Calculated properties

[r²SCAN+rVV10] tetragonal Hf0.5Zr0.5O2 (P42/nmc) with cation sites 6.25% occupied by Si and O sites 3.12% vacant, uncompensated, stress-free, Hf15Zr15Si2O62 SQS supercell, one configuration (remark: the tetragonal cell is distorted, and is tetragonal only on average): effective number of nearest neighbors of Si = 3.5, mean Si bond length = 1.706 Å, effective number of nearest neighbors of Hf = 6.4, mean Hf bond length = 2.121 Å, effective number of nearest neighbors of Zr = 6.3, mean Zr bond length = 2.141 Å
[ωB97M-V//ωB97X-D3(BJ)] gaseous ReO2(OH), name: hydroxodioxorhenium: ΔE_relax (cation, neutral geometry → cation geometry) = -0.15 eV, anion energy change on optimisation from the neutral molecule's geometry = -0.60 eV
[r²SCAN+rVV10] T-phase (P42/nmc) HfO2 (001) film with 2 layers of metal ions and vacuum on both sides, orientation given for a 3.6 × 3.6 × 5.2 Å bulk cell, each surface carrying 2 adsorbed H2O per 25 Å² (remark: not checked against measurements): energy of the parent bulk crystal relative to the bulk monoclinic (P21/c) phase = 127.8 meV per cation
[optB88-vdW//rev-vdW-DF2] atomic F adsorbed on Mo(110) precovered with 16.9 Si per nm², 1.12 nm² cell (remark: the same calculation in rev-vdW-DF2 missed its lab check on clean surfaces): E_ad (negative = bound) = -5.17 eV, adsorption energy penalty vs. the clean surface (positive = weaker binding) = 0.01 eV
[r²SCAN ΔSCF on r²SCAN+rVV10 geometries] pristine ruthenium (0001) substrate, F atom (bonded to Mo, and to Ru of the surface; F-Mo 1.98 Å, F-surface Ru 2.15 Å; one of 3 alike) of intact adsorbed MoF6, adsorbate coverage of 0.99 per nm² (remark: not checked against measurements; at best metastable, as a reacted form is lower): F 1s binding energy shift relative to F bonded to Mo in gas-phase MoF6 (work function of the adsorbate-free surface added) = -4.14 eV, F 1s binding-energy shift excluding final-state relaxation, relative to F bound to Mo in gaseous MoF6 and aligned to the vacuum level by adding the adsorbate-free work function = -1.26 eV, final-state relaxation contribution to the F 1s chemical shift from fluorine bonded to molybdenum in the free MoF6 molecule, vacuum-referenced by adding the adsorbate-free surface's work function = -2.88 eV
[r²SCAN] Si (space group Fd-3m), interstitial Ni at the Lomer edge dislocation, Burgers vector 1/2⟨110⟩, line along ⟨110⟩, glide plane (001), core structure: 5/7 ring, one defect per 15.4 Å of line (remark: the crystal between the cell's cores is strongly sheared): nearest-neighbor distance of Ni at the dislocation core, charge state 0 = 2.27 Å, net atomic charge of Ni at the dislocation core from Löwdin population analysis, charge state 0 = 0.48 e, distance from the dislocation core center to the most stable site, q = 0 = 2.7 Å, Voronoi excess volume, before segregation, of its most favourable core site at charge 0 = 12.8 %
[PBEsol] a single Rh adatom at an A step (with a square microfacet), with Si in every second site of its edge, of Rh(111) (remark: the same calculation in r2SCAN+rVV10 missed its lab check on barriers; the adatom is metastable, as it's lower once it enters or rearranges the surface; the added element's arrangement is assumed): terrace migration energy for hopping, upper terrace = 0.164 eV, migration barrier along the step bottom, by hopping = 0.888 eV, E_hop for descent over the step (from the upper edge) = 0.679 eV, Schwoebel barrier for hopping over the step edge (descent saddle less terrace saddle) = -0.214 eV, exchange barrier for interlayer transport down the step, measured from the upper-edge site = 0.092 eV, Ehrlich–Schwoebel barrier for exchange (step-descent saddle energy minus terrace saddle energy) = -0.801 eV
[LAK on r²SCAN geometries] reduced-density amorphous InGaZnO4 (ρ = 4.75 g cm⁻³), In atom (with a share of the trapped electrons; neighbours O at 2.10, 2.23, 2.31, 2.43 and 2.45 Å; nearest metal In at 2.81 Å; 2.02 Å from the defect) at an O vacancy (charge 0; the missing O was bonded to 3 In and 1 Ga; nearest metals In at 2.0 Å, Ga at 2.0 Å, In at 2.2 Å, In at 2.5 Å and Zn at 3.5 Å) (remark: such values missed their lab check, which had only other elements; a learned potential made the glass): C_Q (e²qQ/h) of ¹¹⁵In = -342 MHz, asymmetry η_Q of the quadrupole coupling tensor = 0.20
[ωB97M-V//r²SCAN+rVV10] butanal adsorbed on α-cristobalite SiO2(101) with 4.9 single silanols per nm², molecular adsorbate, areal density 0.61 nm⁻² (remark: the same calculation in r2SCAN+rVV10 missed its lab check; at best metastable, as a reacted form is lower in r2SCAN+rVV10): energy of adsorption, negative when adsorption is favorable = -0.86 eV
[harmonic transition-state theory on RPBE//rev-vdW-DF2] dissociation of adsorbed SiClCH3 into adsorbed SiCH3 and Cl on Ni(111): log10(k_f/s⁻¹) at 200 °C = 10.7, log10(k_f/s⁻¹) at 300 °C = 11.0, log10(k_f/s⁻¹) at 400 °C = 11.3, log10 of the reverse rate constant in s⁻¹ at 300 °C, per site at unit coverages = 8.1
[r²SCAN-D4//ωB97X-D3(BJ)] the gas-phase dissociative electron attachment e⁻ + Ta(NtBu)(NH2) → Ta(NtBu) + NH2⁻ (remark: not checked against measurements): thermodynamic energy threshold E_thr at 0 K = 3.63 eV
[optB88-vdW//PBE0-D3(BJ)] the gas-phase reaction cyclo[CH(CH2CH3)CH2CH2CH2CH2] → cyclo[CH2CH2CH2CH2CH] + C2H5: enthalpy change for the reaction at 298 K = 331.8 kJ mol⁻¹
[PBEsol ΔSCF on r²SCAN geometries] monoclinic ZrO2 (space group P21/c, No. 14), Zr-site Bi (BiZr), charge +1, atom: Zr with 7 O at 2.05 to 2.30 Å, 3.5 Å from the defect (remark: such values missed their lab check, which had only other elements): Zr 3d core-level shift (CLS) referenced to the ideal bulk crystal = 0.20 eV
[scalar-relativistic PBE0] C–Pb pair (neutral atoms, isolated), lowest-lying state found, classical elastic scattering, repulsive part of the interaction, vs. relative kinetic energy (remark: not checked against measurements): σ_m at 100 eV = 2.98 Å², σ_m at 300 eV = 1.76 Å², σ_m at 1000 eV = 0.882 Å², σ_m at 3000 eV = 0.409 Å²
[RPBE-D3//r²SCAN+rVV10] TiF4 adsorbed on amorphous Al2O3 with 7.2 OH per nm², coverage 0.90 per nm², intact (remark: not checked against measurements; partly dissociated, with a bond stretched by over 18%; one small patch, and a learned potential made the glass; the surface is metastable, as it has a lower form; a bond of the surface opens): energy of adsorption, negative when adsorption is favorable = -1.13 eV
[LC-ωPBE-D3(BJ)/SMD//B3LYP-D4] the aqueous cleavage of the B-N bond of B(OH)2-NHSiH3 (a cluster model of SiBN) by water, 3 further explicit waters, in pure water, an alternative to the lowest path found, associative path (remark: this method missed its lab check): Δ‡G at 25 °C (greatest increase from the reactants or any preceding local minimum) = 80.1 kJ mol⁻¹
[r²SCAN] tetragonal (P42/nmc) ZrO2 doped with 18.8 at.% Sn (cation basis), stress-free, Zr26Sn6O64 SQS supercell, one configuration (remark: the same calculation in r2SCAN+rVV10 missed its lab check; the tetragonal cell is distorted, and is tetragonal only on average): ε_r^S (static, mean) = 56.8, ε_min^S (static, smallest principal value) = 18.3, second-largest principal static permittivity at constant strain = 70.4, highest principal component of the static clamped-strain permittivity = 81.6
[r²SCAN] zinc-blende InP (space group F-43m), P on In's site next to Si on In's site, charge +1, Cs symmetry, local vibrational mode: the 2nd highest of 10 found about its light atoms (remark: the defect has a further local mode, which wasn't calculated; further local modes may be missing): Δω_harm (²⁸Si→³⁰Si at defect Si) = -7.6 1/cm
[r²SCAN+rVV10 with PBEsol's Born charges and ε∞] rutile TiO2 with 2 Al for Ti and 1 O vacancy in 8 formula units, lowest arrangement found, (101) film strained 50% of the way to the lattice of SnO2, space group P1, the ideal rutile cell's axes, single domain at 0 K and fixed strain (remark: this method missed its lab check; the cell is polar, so this may be a frozen ferroelectric's response; r2SCAN+rVV10 missed a lab check of how strain shifts anatase's soft mode; undoped rutile TiO2 comes out much too soft): P_ind normal to the film (E = 1 MV/cm, softer sense) = 5.81 μC/cm2, capacitive energy density at 1 MV/cm (E ⊥ film plane, softer bias direction) = 2.89 J/cm³
[rev-vdW-DF2] reaction TiCpNCl* → TiCpCl* + N* on N/Ti-terminated TiN(100) (remark: this method puts whole depositions too far uphill): ΔE_rxn (species adsorbed separately) = 2.33 eV
[rev-vdW-DF2] clean (101) facet of anatase-phase TiO2, ordered monolayer of the phosphonic acid C11H25O4P (R-PO(OH)2 → RPO3H* + H*, R = 11-hydroxyundecyl, H* on a surface anion), 2-molecule cell, 3.45 molecules/nm²: number of gauche dihedrals in the tail chains = 0 per cell, average number of molecule–surface bonds = 1.5 per molecule, average distance from the adsorbate's O to the surface Ti atoms it is bonded to = 2.00 Å
[CCSD(T)//ωB97X-D3(BJ)] gas-phase DEA reaction WClBr + e⁻ → WBr⁻ + Cl (remark: not checked against measurements; a ground state's spin is unsure): thermodynamic energy threshold E_thr at 0 K = 2.75 eV
[a collision-limit estimate on CCSD(T)//PBE0-D3(BJ) with Lindemann falloff] gas-phase reaction Al(CH2CHCH2)(N(CH3)2)2 → Al(N(CH3)2)2 + CH2CHCH2 (remark: not checked against measurements; the program warned about an electronic state): log10 of the upper-bound rate coefficient in s⁻¹ (300 °C, 100 Pa N2 buffer gas) = -7.0
[CCSD(T)//ωB97X-D3(BJ)] dissociative electron ionisation of an isolated IrOI molecule giving neutral IrI, O⁺ and 2 outgoing electrons (remark: not checked against measurements; a large triples correction; a ground state's spin is unsure): thermodynamic energy threshold E_thr at 0 K = 18.55 eV
[r²SCAN] β-Si3N4 (space group P63/m, No. 176), C at an interstitial site (C_i), μ_tot(q = +4) = 0 μB, μ_tot(q = +3) = 1 μB (remark: an unsure charge correction; one charge would lose its carrier to a band): ΔQ (+4/+3) = 1.39 amu^½ Å, ΔR_max between charge states +4 and +3 = 0.25 Å
[HSE06] interstitial H near the interface of amorphous HfO2 on amorphous SiO2, 2.1 Å into the amorphous SiO2 from interface 1, bonded to 1 O at charge +1, bonded to 1 Hf + 1 Si at charge -1, Fermi level at the VBM of amorphous HfO2, against H2 molecules (remark: one site in one model; not checked against measurements): formation energy of the +1 charge state = -3.26 eV
[PBE0-D3(BJ)] gaseous SiH2(AsH3) (remark: a species has a lower, rearranged form): dipole moment μ = 3.39 D, highest occupied molecular orbital eigenvalue, ε_HOMO = -6.04 eV, theoretical HOMO-LUMO separation = 4.92 eV, ZPE = 102.6 kJ mol⁻¹, entropy at 298 K and standard pressure = 298 J/(mol K), harmonic IR peak position of the most intense band = 2017 1/cm
[rev-vdW-DF2] surface-bound BH2N(C(CH3)(NCH(CH3)2))(CH(CH3)2) on the Co(0001) slab: d(B_ads–Co_surf), shortest = 2.05 Å, d(H_ads–Co_surf), shortest = 1.70 Å, d(N_ads–Co_surf), shortest = 2.04 Å, internal B-H bond length of the adsorbate = 1.30 Å, internal B-N bond length of the adsorbate = 1.50 Å, longest N-C bond length in the adsorbate = 1.51 Å
[B2GP-PLYP-D3(BJ)//ωB97X-D3(BJ)] gaseous Mg(OAc)2, name: bis(acetato)magnesium (remark: not checked against measurements): ionisation energy (vertical) = 10.75 eV, adiabatic ionization energy (AIE) including structural rearrangement of the cation = 10.00 eV
[rev-vdW-DF2] elementary step CH2OH* + * → CH2* + OH* on Si-terminated NiSi2(111): C-O bond length in the transition state (breaking bond) = 1.89 Å, magnitude of the TS imaginary frequency with the slab atoms held fixed = 460 1/cm, net Bader charge of the adsorbate at the transition state = -1.02 e, ΔE_ZPE‡ for the forward reaction = -0.08 eV
[r²SCAN+rVV10] a 5-layer stack of WSe2 in AbA BcB CaC AbA BcB stacking, sites lettered from the bottom, anions in capitals (remark: not checked against measurements): zone-center VBM energy with the top-side vacuum level set to zero = -5.143 eV, proportion of the valence-band-edge state localised in layer 1 from the bottom = 1 %, proportion of the valence-band-edge state localised in layer 2 from the bottom = 8 %, proportion of the valence-band-edge state localised in layer 3 from the bottom = 30 %, proportion of the valence-band-edge state localised in layer 4 from the bottom = 45 %, proportion of the valence-band-edge state localised in layer 5 from the bottom = 16 %
[rev-vdW-DF2] AlMe2Cl adsorbed on the bare Re(0001) surface, molecular adsorbate, areal density 0.95 nm⁻² (remark: the same calculation in r2SCAN+rVV10 missed its lab check; at best metastable, as a reacted form is lower in r2SCAN+rVV10): adsorption energy with respect to 1/2 (AlMe2Cl)2(g) = -1.26 eV